CaZnO2 in Cmcm; hybrid DFT (HSE06); calculated band gap: 3.84 eV
Pb3Se4 in C2/m, No. 12; DFT (PBEsol); volume: 29.4 Å³/atom
AuZn3 in Pm-3m, on the lattice of AuNi3; DFT (r2SCAN) (remark: without LO-TO splitting); highest zone-center phonon frequency: 270 cm-1
ordered Zr0.5Hf0.5GeSb in P4mm, No. 99; PET-MAD-S 1.6 (machine-learned potential); bulk modulus: 91 GPa
MgYCu2 in P63/mmc; DFT (PBEsol); formation energy: -0.20 eV/atom
cadmium diarsenide in I4122, No. 98, pressurized to 3 GPa; PET-OMAD-S (machine-learned potential); volume: 23.2 Å³/atom
ordered SnSe0.5S1.5 in R-3m, No. 166; DFT (r2SCAN); lattice constant a: 7.525 Å; lattice constant c: 18.03 Å; density: 4.649 g/cm³; mean distance to the nearest neighbour: 2.604 Å; shortest distance from Sn to its first shell of neighbours: 2.584 Å; longest distance from Sn to its first shell of neighbours: 2.699 Å
Cu2InMg3 in P4/mmm, No. 123, (001) biaxial strain, ε = -0.75%; DFT (r2SCAN); density: 4.970 g/cm³; mean distance to the nearest neighbour: 2.757 Å; shortest distance from In to its first shell of neighbours: 3.075 Å
MoO6Ta3 in R3, No. 146, fixed V3MoO6 cell; DFT (r2SCAN); lowest optical phonon at the zone centre (negative if imaginary): -175.5 cm⁻¹
ordered In1.75Al0.25NP in P3m1, No. 156; PET-OMat-S (machine-learned potential); elastic constant C44: 29.28 GPa; Poisson's ratio (Hill average): 0.345; Vickers hardness (empirical estimate): 4.100 GPa; longitudinal speed of sound in a polycrystal: 4.706 km/s; transverse speed of sound in a polycrystal: 2.287 km/s; elastic Debye temperature: 280.9 K
PtS2Se2Ti in P3m1, No. 156; DFT (LDA); density of states within about 0.2 eV of the Fermi level: 0.295 states/eV per atom
AlGaSe4Sr in P4/nbm, No. 125; r²SCAN+D3(BJ); mean electron effective mass: 0.33 m_e